At the GGA-PBEsol level, CaLaCuSSe2 [Cmcm] shows an electron effective mass m* of 1.02 mₑ.